DFT results

1. In<sub>3</sub>BN<sub>3</sub>P in No. 156, -1% biaxial strain in the (11-20) plane: r²SCAN+SOC strain energy 2.616 meV per atom, mean in-plane stress σ<sub>∥</sub> (positive = tensile) -2.865 GPa